- LiCdPSe4 [I-4]: HSE06 computed electronic band gap 2.8 eV
- Rb<sub>3</sub>NbF<sub>6</sub> [P-1]: HSE06 computed E<sub>g</sub> (direct) 2.40 eV